Computed values

Zn2SnTe2Se2 in P2, at 4 GPa / GGA-PBEsol / softest optical mode frequency at q = 0 (negative if unstable): 44.02 cm⁻¹
trigonal AgAuCl6 in P312, +3.38% shear strain between [0001] and [1-100] / GGA-PBEsol / softest optical mode frequency at q = 0 (negative if unstable): 38.68 cm⁻¹
r-BN in R3m, at 3 GPa / DFT-LDA / softest optical mode frequency at q = 0 (negative if unstable): 703.7 cm⁻¹
MnIn in P6/mmm, +1% uniaxial strain along [11-20] / GGA-PBEsol / softest optical mode frequency at q = 0 (negative if unstable): 34.64 cm⁻¹
rhombohedral AlBiLiO6Sc in R3, -1.5% uniaxial strain along [1-100] / GGA-PBEsol / softest optical mode frequency at q = 0 (negative if unstable): 168.0 cm⁻¹ / ⟨ε_∞⟩: 5.255 / zero-frequency electronic refractive index (directional average): 2.292
B3 BeTe, +0.75% shear strain between [110] and [001] / MACE-MPA-0+D3(BJ) (machine-learned potential) / softest optical mode frequency at q = 0 (negative if unstable): 481.3 cm⁻¹
orthorhombic Ba2Cd3Ge4Mg in C222, -0.5% biaxial strain in the (001) plane / r²SCAN / softest optical mode frequency at q = 0 (negative if unstable): 40.43 cm⁻¹
orthorhombic BaCd2S3 in Immm / HSEsol / softest optical mode frequency at q = 0 (negative if unstable): -132.6 cm⁻¹